Calculated properties

At the LAK on r2SCAN geometries level, a Ga atom (neighbours O at 1.78, 1.95 and 1.97 Å; nearest metal Ga at 2.92 Å; 4.09 Å from the defect) with the most spin in its sphere at an O vacancy (charge +1; the missing O was bonded to 1 In and 2 Ga; nearest metals Ga at 1.7 Å, In at 1.9 Å, Ga at 2.3 Å, In at 2.7 Å and Ga at 3.5 Å) in amorphous oxide of In and Ga in the atomic ratio 1:2 (remark: not checked against measurements; a learned potential made the glass; the isotropic part lacks core polarization; this form is never the stable one in HSE06) shows a ⁶⁹Ga isotropic hyperfine coupling constant of 2905 MHz, a ⁶⁹Ga hyperfine tensor eigenvalue closest to zero of 2832 MHz, a gallium-69 principal hyperfine parameter A of intermediate magnitude of 2835 MHz and a ⁶⁹Ga hyperfine coupling A$_{zz}$ (largest-magnitude principal value) of 3050 MHz.

At the LAK on r2SCAN geometries level, a Ga atom (neighbours O at 1.81, 1.90, 1.92 and 2.03 Å; nearest metal Ga at 2.84 Å; 2.18 Å from the defect) at an O vacancy holding one H (charge 0; as H on metal; the missing O was bonded to 2 Ga; nearest metals Ga at 1.2 Å, Ga at 2.2 Å, Ga at 3.2 Å, Ga at 3.5 Å and Ga at 3.5 Å) in a-Ga$_{2}$O$_{3}$ (remark: not checked against measurements; a learned potential made the glass; the isotropic part lacks core polarization; this form is never the stable one in HSE06) shows a ⁶⁹Ga isotropic hyperfine coupling constant of 183 MHz, a ⁶⁹Ga hyperfine tensor eigenvalue closest to zero of 167 MHz, a gallium-69 principal hyperfine parameter A of intermediate magnitude of 170 MHz and a ⁶⁹Ga hyperfine coupling A$_{zz}$ (largest-magnitude principal value) of 211 MHz.

At the r2SCAN meta-GGA level, a Ga atom (neighbours O at 1.83, 1.86, 1.88 and 1.89 Å; nearest metal Ga at 3.10 Å; 2.83 Å from the defect) at interstitial H (charge 0; as H on metal; nearest metals Zn at 1.8 Å, Ga at 2.5 Å, Ga at 2.6 Å, Ga at 2.8 Å and Zn at 2.9 Å) in amorphous InGaZnO4 (remark: a learned potential made the glass; the structure isn't a minimum in HSE06; this method's Ga and In couplings were 30 to 70% too small in two measured radicals; the isotropic part lacks core polarization; this form is never the stable one in HSE06) shows a ⁶⁹Ga isotropic hyperfine coupling constant of -21.9 MHz, a ⁶⁹Ga hyperfine tensor eigenvalue closest to zero of -21.3 MHz, a gallium-69 principal hyperfine parameter A of intermediate magnitude of -21.4 MHz and a ⁶⁹Ga hyperfine coupling A$_{zz}$ (largest-magnitude principal value) of -23.0 MHz.

At the LAK on r2SCAN geometries level, a Ga atom (neighbours O at 1.82, 1.85, 1.85 and 1.87 Å; nearest metal Ga at 3.03 Å; 2.55 Å from the defect) at interstitial H (charge 0; as H on metal; nearest metals Zn at 1.7 Å, Ga at 1.9 Å, Ga at 2.6 Å, Zn at 2.8 Å and Ga at 3.4 Å) in amorphous oxide of Ga and Zn in the atomic ratio 2:1 (remark: a learned potential made the glass; the structure isn't a minimum in HSE06; the isotropic part lacks core polarization; this form is never the stable one in HSE06) shows a ⁶⁹Ga isotropic hyperfine coupling constant of -33.3 MHz, a ⁶⁹Ga hyperfine tensor eigenvalue closest to zero of -32.2 MHz, a gallium-69 principal hyperfine parameter A of intermediate magnitude of -33.4 MHz and a ⁶⁹Ga hyperfine coupling A$_{zz}$ (largest-magnitude principal value) of -34.2 MHz.

At the LAK on r2SCAN geometries level, a Ga atom (neighbours O at 1.84, 1.86, 1.86 and 1.87 Å; nearest metal Zn at 2.82 Å; 5.17 Å from the defect) at an O vacancy holding one H (charge 0; as H on metal; the missing O was bonded to 3 Ga; nearest metals Ga at 1.7 Å, Ga at 2.2 Å, Ga at 2.4 Å, Ga at 3.1 Å and Zn at 3.5 Å) in amorphous oxide of Ga and Zn in the atomic ratio 5:1 (remark: not checked against measurements; a learned potential made the glass; the isotropic part lacks core polarization; this form is never the stable one in HSE06) shows a ⁶⁹Ga isotropic hyperfine coupling constant of 107 MHz, a ⁶⁹Ga hyperfine tensor eigenvalue closest to zero of 103 MHz, a gallium-69 principal hyperfine parameter A of intermediate magnitude of 104 MHz and a ⁶⁹Ga hyperfine coupling A$_{zz}$ (largest-magnitude principal value) of 113 MHz.

At the r2SCAN meta-GGA level, a Ga atom (neighbours O at 1.84, 1.84 and 1.94 Å; nearest metal Ga at 3.14 Å; 1.8 Å from the defect) with the most spin in its sphere at an O vacancy (charge +1; the missing O was bonded to 2 In and 1 Ga; nearest metals Ga at 1.8 Å, In at 2.5 Å, In at 2.5 Å, Zn at 2.9 Å and Ga at 3.0 Å) in a-InGaZnO (In:Ga:Zn = 2:3:1) (remark: not checked against measurements; a learned potential made the glass; it may ionize in a larger cell; this method's Ga and In couplings were 30 to 70% too small in two measured radicals; the isotropic part lacks core polarization; this form is never the stable one in HSE06) shows a ⁶⁹Ga isotropic hyperfine coupling constant of 2572 MHz, a ⁶⁹Ga hyperfine tensor eigenvalue closest to zero of 2510 MHz, a gallium-69 principal hyperfine parameter A of intermediate magnitude of 2513 MHz and a ⁶⁹Ga hyperfine coupling A$_{zz}$ (largest-magnitude principal value) of 2693 MHz.

At the HSE06 on r2SCAN geometries level, the metal with the most spin at an O vacancy (charge +1) in a-InGaZnO (In:Ga:Zn = 5:1:6) (remark: not checked against measurements; a learned potential made the glass; this method's Ga and In couplings were 30 to 70% too small in two measured radicals; the isotropic part lacks core polarization; such forms are almost never the stable ones; most sites may ionize in a larger cell) shows an isotropic ⁶⁹Ga hyperfine coupling (mean over 5 sites where that is Ga) of 1306 MHz, an isotropic ⁶⁹Ga hyperfine coupling (lowest of 5 sites where that is Ga) of 599 MHz, an isotropic ⁶⁹Ga hyperfine coupling (highest of 5 sites where that is Ga) of 2420 MHz and a scatter (1σ) of the isotropic ⁶⁹Ga hyperfine coupling (over 5 sites where that is Ga) of 736 MHz.

At the r2SCAN meta-GGA level, a Ga atom (neighbours O at 1.85, 1.87 and 1.89 Å; nearest metal Zn at 2.89 Å; 1.78 Å from the defect) with the most spin in its sphere at an O vacancy holding one H (charge 0; as H on metal; the missing O was bonded to 3 In and 1 Ga; nearest metals Zn at 1.7 Å, Ga at 1.8 Å, In at 2.5 Å, Zn at 2.9 Å and Zn at 3.5 Å) in amorphous In-Ga-Zn oxide (In:Ga:Zn = 3:1:2) (remark: not checked against measurements; a learned potential made the glass; this method's Ga and In couplings were 30 to 70% too small in two measured radicals; the isotropic part lacks core polarization; this form is never the stable one in HSE06) shows a ⁶⁹Ga isotropic hyperfine coupling constant of 1537 MHz, a ⁶⁹Ga hyperfine tensor eigenvalue closest to zero of 1474 MHz, a gallium-69 principal hyperfine parameter A of intermediate magnitude of 1476 MHz and a ⁶⁹Ga hyperfine coupling A$_{zz}$ (largest-magnitude principal value) of 1660 MHz.

According to LAK on r2SCAN geometries, a Ga atom (neighbours O at 1.87, 1.88 and 1.89 Å; nearest metal Zn at 2.90 Å; 1.75 Å from the defect) with the most spin in its sphere at an O vacancy (charge +1; the missing O was bonded to 2 Ga and 2 Zn; nearest metals Zn at 1.6 Å, Ga at 1.8 Å, Ga at 2.3 Å, Zn at 2.4 Å and Ga at 3.4 Å) in amorphous In-Ga-Zn oxide (In:Ga:Zn = 1:3:2) (remark: not checked against measurements; a learned potential made the glass; the isotropic part lacks core polarization; this form is never the stable one in HSE06) has a ⁶⁹Ga isotropic hyperfine coupling constant of 2331 MHz, a ⁶⁹Ga hyperfine tensor eigenvalue closest to zero of 2260 MHz, a gallium-69 principal hyperfine parameter A of intermediate magnitude of 2264 MHz and a ⁶⁹Ga hyperfine coupling A$_{zz}$ (largest-magnitude principal value) of 2471 MHz.

According to HSE06 on r2SCAN geometries, a Ga atom (neighbours O at 1.81, 1.85, 1.93 and 1.97 Å; nearest metal Ga at 3.07 Å; 2.13 Å from the defect) at an O vacancy (charge +1; the missing O was bonded to 1 Ga and 3 Zn; nearest metals Zn at 1.9 Å, Zn at 2.0 Å, Zn at 2.1 Å, Ga at 2.1 Å and Ga at 3.2 Å) in amorphous oxide of Ga and Zn in the atomic ratio 1:1 (remark: not checked against measurements; a learned potential made the glass; this method's Ga and In couplings were 30 to 70% too small in two measured radicals; the isotropic part lacks core polarization; this form is never the stable one in HSE06) has a ⁶⁹Ga isotropic hyperfine coupling constant of 55.1 MHz, a ⁶⁹Ga hyperfine tensor eigenvalue closest to zero of 50.9 MHz, a gallium-69 principal hyperfine parameter A of intermediate magnitude of 51.4 MHz and a ⁶⁹Ga hyperfine coupling A$_{zz}$ (largest-magnitude principal value) of 63.1 MHz.

At the r2SCAN meta-GGA level, a Ga atom (neighbours O at 1.82, 1.86, 1.92 and 1.93 Å; nearest metal Ga at 2.93 Å; 1.76 Å from the defect) at an O vacancy (charge +1; the missing O was bonded to 3 Ga; nearest metals Ga at 1.8 Å, Ga at 2.0 Å, Ga at 2.5 Å, In at 3.4 Å and Ga at 3.9 Å) in amorphous oxide of In and Ga in the atomic ratio 1:1 (remark: not checked against measurements; a learned potential made the glass; it may ionize in a larger cell; this method's Ga and In couplings were 30 to 70% too small in two measured radicals; the isotropic part lacks core polarization; this form is never the stable one in HSE06) shows a ⁶⁹Ga isotropic hyperfine coupling constant of 89.0 MHz, a ⁶⁹Ga hyperfine tensor eigenvalue closest to zero of 83.0 MHz, a gallium-69 principal hyperfine parameter A of intermediate magnitude of 84.0 MHz and a ⁶⁹Ga hyperfine coupling A$_{zz}$ (largest-magnitude principal value) of 101 MHz.

At the r2SCAN meta-GGA level, a Ga atom (neighbours O at 1.87, 1.88 and 1.88 Å; nearest metal Ga at 3.12 Å; 1.55 Å from the defect) with the most spin in its sphere at an O vacancy (charge +1; the missing O was bonded to 3 Ga; nearest metals Ga at 1.5 Å, Ga at 2.4 Å, Ga at 2.7 Å, Ga at 2.8 Å and Ga at 3.1 Å) in amorphous oxide of In and Ga in the atomic ratio 1:5 (remark: not checked against measurements; a learned potential made the glass; it may ionize in a larger cell; this method's Ga and In couplings were 30 to 70% too small in two measured radicals; the isotropic part lacks core polarization; this form is never the stable one in HSE06) shows a ⁶⁹Ga isotropic hyperfine coupling constant of 3420 MHz, a ⁶⁹Ga hyperfine tensor eigenvalue closest to zero of 3360 MHz, a gallium-69 principal hyperfine parameter A of intermediate magnitude of 3361 MHz and a ⁶⁹Ga hyperfine coupling A$_{zz}$ (largest-magnitude principal value) of 3540 MHz.

At the r2SCAN meta-GGA level, a Ga atom (neighbours O at 1.87, 1.94, 1.94, 1.97, 2.14 and 2.32 Å; nearest metal Ga at 2.90 Å; 4.03 Å from the defect) at interstitial H (charge 0; as a hydroxyl; nearest metals Ga at 2.1 Å, Ga at 2.4 Å, Zn at 2.4 Å, Ga at 2.6 Å and Ga at 3.3 Å) in amorphous In-Ga-Zn oxide (In:Ga:Zn = 1:4:1) (remark: not checked against measurements; a learned potential made the glass; it may ionize in a larger cell; this method's Ga and In couplings were 30 to 70% too small in two measured radicals; the isotropic part lacks core polarization; this form is never the stable one in HSE06) shows a ⁶⁹Ga isotropic hyperfine coupling constant of 75.0 MHz, a ⁶⁹Ga hyperfine tensor eigenvalue closest to zero of 73.3 MHz, a gallium-69 principal hyperfine parameter A of intermediate magnitude of 73.6 MHz and a ⁶⁹Ga hyperfine coupling A$_{zz}$ (largest-magnitude principal value) of 78.1 MHz.

According to r2SCAN meta-GGA, a Ga atom (neighbours O at 1.82, 1.82, 1.87 and 1.88 Å; nearest metal Zn at 3.04 Å; 3.81 Å from the defect) at an O vacancy (charge +1; the missing O was bonded to 1 In, 1 Ga and 2 Zn; nearest metals In at 1.6 Å, Zn at 2.3 Å, Zn at 2.5 Å, Ga at 2.7 Å and Zn at 3.5 Å) in a-InGaZnO (In:Ga:Zn = 1:1:2) (remark: not checked against measurements; a learned potential made the glass; this method's Ga and In couplings were 30 to 70% too small in two measured radicals; the isotropic part lacks core polarization; this form is never the stable one in HSE06) has a ⁶⁹Ga isotropic hyperfine coupling constant of -26.3 MHz, a ⁶⁹Ga hyperfine tensor eigenvalue closest to zero of -25.7 MHz, a gallium-69 principal hyperfine parameter A of intermediate magnitude of -26.0 MHz and a ⁶⁹Ga hyperfine coupling A$_{zz}$ (largest-magnitude principal value) of -27.1 MHz.

At the r2SCAN meta-GGA level, a Ga atom (neighbours O at 1.86 and 1.88 Å; H at 1.78 Å; nearest metal Zn at 2.97 Å; 1.78 Å from the defect) with the most spin in its sphere at an O vacancy holding one H (charge 0; as H on metal; the missing O was bonded to 1 In, 1 Ga and 1 Zn; nearest metals Zn at 2.0 Å, Ga at 2.2 Å, In at 2.2 Å, Ga at 3.0 Å and Zn at 3.5 Å) in amorphous In-Ga-Zn oxide (In:Ga:Zn = 2:1:1) (remark: not checked against measurements; a learned potential made the glass; the structure isn't a minimum in HSE06; it may ionize in a larger cell; this method's Ga and In couplings were 30 to 70% too small in two measured radicals; the isotropic part lacks core polarization; this form is never the stable one in HSE06) shows a ⁶⁹Ga isotropic hyperfine coupling constant of 2781 MHz, a ⁶⁹Ga hyperfine tensor eigenvalue closest to zero of 2711 MHz, a gallium-69 principal hyperfine parameter A of intermediate magnitude of 2714 MHz and a ⁶⁹Ga hyperfine coupling A$_{zz}$ (largest-magnitude principal value) of 2920 MHz.

According to HSE06 on r2SCAN geometries, a Ga atom (neighbours O at 1.81, 1.82 and 1.93 Å; nearest metal Zn at 2.96 Å; 1.62 Å from the defect) with the most spin in its sphere at an O vacancy (charge +1; the missing O was bonded to 2 Ga and 1 Zn; nearest metals Ga at 1.6 Å, Zn at 1.8 Å, Ga at 2.0 Å, Ga at 3.3 Å and Ga at 3.4 Å) in a-InGaZnO (In:Ga:Zn = 1:1:4) (remark: not checked against measurements; a learned potential made the glass; it may ionize in a larger cell; this method's Ga and In couplings were 30 to 70% too small in two measured radicals; the isotropic part lacks core polarization; this form is never the stable one in HSE06) has a ⁶⁹Ga isotropic hyperfine coupling constant of 1486 MHz, a ⁶⁹Ga hyperfine tensor eigenvalue closest to zero of 1425 MHz, a gallium-69 principal hyperfine parameter A of intermediate magnitude of 1428 MHz and a ⁶⁹Ga hyperfine coupling A$_{zz}$ (largest-magnitude principal value) of 1604 MHz.

According to LAK on r2SCAN geometries, a Ga atom (neighbours O at 1.80, 1.85 and 1.89 Å; nearest metal Ga at 2.83 Å; 1.79 Å from the defect) with the most spin in its sphere at an O vacancy (charge +1; the missing O was bonded to 3 Ga; nearest metals Ga at 1.8 Å, Ga at 1.8 Å, Ga at 2.4 Å, Ga at 3.3 Å and Zn at 3.4 Å) in a-InGaZnO (In:Ga:Zn = 1:2:1) (remark: not checked against measurements; a learned potential made the glass; the isotropic part lacks core polarization; this form is never the stable one in HSE06) has a ⁶⁹Ga isotropic hyperfine coupling constant of 1202 MHz, a ⁶⁹Ga hyperfine tensor eigenvalue closest to zero of 1138 MHz, a gallium-69 principal hyperfine parameter A of intermediate magnitude of 1140 MHz and a ⁶⁹Ga hyperfine coupling A$_{zz}$ (largest-magnitude principal value) of 1327 MHz.

According to LAK on r2SCAN geometries, a Ga atom (neighbours O at 1.82, 1.86, 1.86 and 1.91 Å; nearest metal Zn at 2.82 Å; 2.09 Å from the defect) at an O vacancy (charge +1; the missing O was bonded to 2 Ga and 1 Zn; nearest metals Ga at 1.6 Å, Zn at 1.8 Å, Ga at 2.1 Å, Zn at 3.4 Å and Zn at 3.4 Å) in amorphous oxide of Ga and Zn in the atomic ratio 1:5 (remark: not checked against measurements; a learned potential made the glass; the isotropic part lacks core polarization; this form is never the stable one in HSE06) has a ⁶⁹Ga isotropic hyperfine coupling constant of -32.0 MHz, a ⁶⁹Ga hyperfine tensor eigenvalue closest to zero of -31.3 MHz, a gallium-69 principal hyperfine parameter A of intermediate magnitude of -31.9 MHz and a ⁶⁹Ga hyperfine coupling A$_{zz}$ (largest-magnitude principal value) of -32.8 MHz.

According to HSE06 on r2SCAN geometries, a Ga atom (neighbours O at 1.78, 1.82 and 1.84 Å; nearest metal Ga at 2.62 Å; 5.09 Å from the defect) at an O vacancy (charge +1; the missing O was bonded to 1 Ga and 3 Zn; nearest metals Zn at 2.1 Å, Zn at 2.2 Å, Zn at 2.5 Å, Ga at 2.5 Å and Ga at 3.1 Å) in a-InGaZnO (In:Ga:Zn = 1:3:6) (remark: not checked against measurements; a learned potential made the glass; this method's Ga and In couplings were 30 to 70% too small in two measured radicals; the isotropic part lacks core polarization; this form is never the stable one in HSE06) has a ⁶⁹Ga isotropic hyperfine coupling constant of 699 MHz, a ⁶⁹Ga hyperfine tensor eigenvalue closest to zero of 631 MHz, a gallium-69 principal hyperfine parameter A of intermediate magnitude of 635 MHz and a ⁶⁹Ga hyperfine coupling A$_{zz}$ (largest-magnitude principal value) of 831 MHz.